DFT results

We ran r2SCAN+rVV10 on a 6-atom Ti cluster on TiN(111), with a full layer of O in the places of the next N (unreacted with the surface) (remark: this method missed its lab check; its magnetic state differs between methods; an idealized termination) and found that its energy of the heaped or upright form less the flat-lying form is 0.28 eV. We ran GGA-PBEsol on a 2-atom Sb cluster on α-cristobalite SiO2(101) at 4.9 F nm⁻² (unreacted with the surface) (remark: the same calculation in r2SCAN+rVV10 missed its lab check) and found that its energy of the heaped or upright form less the flat-lying form is 0.01 eV. When a supported W_6 cluster on a single layer of WSe2 (unreacted with the surface) is calculated with GGA-PBEsol (remark: the same calculation in r2SCAN+rVV10 missed its lab check), the energy of the heaped or upright form less the flat-lying form is -3.25 eV. We ran GGA-PBEsol on a 5-atom In cluster on a free monolayer of MoS2, with one top S in 16 missing (unreacted with the surface) (remark: the same calculation in r2SCAN+rVV10 missed its lab check; the flat form isn't level) and found that its energy of the heaped or upright form less the flat-lying form is -0.01 eV. When cluster of 2 Cu atoms on Si(111) terminated by a single H on each top Si atom (unreacted with the surface) is calculated with r2SCAN+rVV10 (remark: this method missed its lab check; rests on an intact structure that is metastable against reacting with the surface), the energy of the heaped or upright form less the flat-lying form is 0.22 eV.